Calculated properties

reaction Rh(hfac)(CO)2* → Rh(CO)2* + hfac* on Rh(211) precovered with 11.2 B per nm², 1.78 nm² cell, hfac: hexafluoroacetylacetonate by harmonic transition-state theory on r2SCAN+rVV10//rev-vdW-DF2 (remark: the same calculation in rev-vdW-DF2 missed its lab check on clean surfaces' barriers; the surface itself rearranges; DFT didn't follow the whole path; the slab's lower magnetic state isn't used; may be too fast, as any rise to the separated fragments isn't counted) → log10 of the forward rate coefficient in s⁻¹ at 200 °C 4.3, log10 of the forward rate coefficient in s⁻¹ at 300 °C 5.8, log10 of the forward rate coefficient in s⁻¹ at 400 °C 7.0, log10 of the reactive sticking probability at 300 °C 0.0
reaction Ir(Me-amd)(CO)2* + O* → Ir(CH3NC(CH3)NCH2)(CO)2* + OH* on Ir(111) precovered with 7.4 O per nm², 1.61 nm² cell, Me-amd: N,N'-dimethylacetamidinate by harmonic transition-state theory on optB88-vdW//rev-vdW-DF2 (remark: the same calculation in rev-vdW-DF2 missed its lab check on clean surfaces' barriers; may be too fast, as any rise to the separated fragments isn't counted) → base-10 logarithm of the per-site forward rate constant in s⁻¹ at 200 °C and unit coverages 6.2, base-10 logarithm of the per-site forward rate constant in s⁻¹ at 300 °C and unit coverages 7.7, base-10 logarithm of the per-site forward rate constant in s⁻¹ at 400 °C and unit coverages 8.8